We ran r2SCAN+rVV10 on the reaction GaI* + F* + SiI4(g) → GaI2* + SiFI3(g) at the added Ga atom (originally bonded to 6 F) on GaF3(01-12) with one added GaF3 unit (2.01 nm² cell) (remark: not checked against measurements) and found that its reaction energy of the ligand's uptake is -0.90 eV.

When the (112)[1-10] symmetric tilt grain boundary in C11b MoSi2 (normal tension at 0 K with lateral dimensions held fixed, 42-site periodic bicrystal 4.5 Å wide at its narrowest, boundaries 14 Å apart) is calculated with r2SCAN meta-GGA (remark: not checked against measurements), the change in the ideal tensile strength from the perfect crystal's (that being pulled the same way in its smallest cell) is -36.2 %.

We ran HSE06 on r2SCAN geometries on interstitial H at the As core of the Frank partial of vacancy type in cubic GaAs [F-43m, No. 216] (b = 1/3⟨111⟩, line direction ⟨110⟩, stacking fault on (111), lowest-energy core structure found, one defect per 16.0 Å of dislocation line) (remark: not checked against measurements; includes the potential of a charged line, which depends on the cell) and found that its transition level above the bulk valence band (+1/-1, at the core) is 0.82 eV.

When the O atom (of those within 4 Å) whose 1s level changes most at an O vacancy holding one H (charge +1) in non-crystalline In–Ga–Zn oxide with [In]:[Ga]:[Zn] = 1:1:4 is calculated with LAK ΔSCF on r2SCAN geometries (remark: not checked against measurements; a learned potential made the glass; some sites include a lasting rearrangement of the glass), the scatter (1σ) of the core-level O 1s binding-energy shift (over 18 sites) is 0.43 eV.